Calculated properties

Q: What does DD-PBE0 give for the fluorine-on-oxygen substitutional defect in amorphous indium-gallium-zinc oxide (In:Ga:Zn molar ratio of 1:4:1) (O site originally coordinated by two Ga at 1.83 and 1.87 Å and one In at 2.25 Å) (remark: a learned potential made the glass; not checked against measurements; one site in one model)?
A: The Fermi level, counted upwards from the conduction band minimum, at which the ion takes two electrons and parts into a neutral O vacancy and a distant ion (charge +1) is -0.33 eV.